{"compound": "AlN", "system": "substitutional Zr impurity at the Al site neighboring a substitutional Ca impurity at the Al site (ZrAl–CaAl), charge -1, spin 1/2, about Cs symmetry, nucleus: N with 4 Al at 1.92 to 1.95 Å and 1 Zr at 2.73 Å, 2.73 Å from the atom with the most spin", "method": "HSE06", "remark": "rough, as it's sensitive to the k-mesh", "isotropic hyperfine parameter A_iso of ¹⁴N [MHz]": 3.02, "¹⁴N anisotropic hyperfine constant b (A∥ = a + 2b) [MHz]": 0.75}
{"compound": "GaN", "system": "substitutional Cd impurity at the Ga site neighboring a substitutional B impurity at the Ga site (CdGa–BGa), charge 0, spin 1/2, about C1 symmetry, nucleus: N with 1 B at 1.61 Å, 2 Ga at 2.03 to 2.04 Å and 1 Cd at 2.35 Å, with the most spin", "method": "HSE06", "isotropic hyperfine parameter A_iso of ¹⁴N [MHz]": 27.0, "¹⁴N anisotropic hyperfine constant b (A∥ = a + 2b) [MHz]": 31.4, "¹⁴N nuclear quadrupole coupling constant [MHz]": 3.94, "electric field gradient asymmetry parameter": 0.33, "net spin within the atom's Voronoi cell [electrons]": 0.655, "l = 0 projected spin population in the atom's PAW sphere [electrons]": 0.018}
{"compound": "h-BN", "system": "N on the B site neighboring a substitutional Al impurity at the B site (NB–AlB), at the measured lattice, charge +1, spin 1/2, about C1 symmetry, nucleus: N with 1 N at 1.34 Å, 1 B at 1.46 Å and 1 Al at 1.80 Å, 1.34 Å from the atom with the most spin", "method": "DD-PBE0 on HSE06 geometries", "isotropic hyperfine parameter A_iso of ¹⁴N [MHz]": 4.12, "¹⁴N anisotropic hyperfine constant b (A∥ = a + 2b) [MHz]": 8.20, "¹⁴N nuclear quadrupole coupling constant [MHz]": 5.43, "net spin within the atom's Voronoi cell [electrons]": 0.146}
{"compound": "beta-N4Si3", "system": "substitutional Pd impurity at the Si site (PdSi), charge -2, spin 1, about Cs symmetry, nucleus: N with 2 Si at 1.66 Å and 1 Pd at 2.05 Å, 2.05 Å from the atom with the most spin", "method": "PBEsol on HSE06 geometries", "isotropic hyperfine parameter A_iso of ¹⁴N [MHz]": 19.4, "¹⁴N anisotropic hyperfine constant b (A∥ = a + 2b) [MHz]": 3.20, "¹⁴N nuclear quadrupole coupling constant [MHz]": -1.87, "net spin within the atom's Voronoi cell [electrons]": 0.194}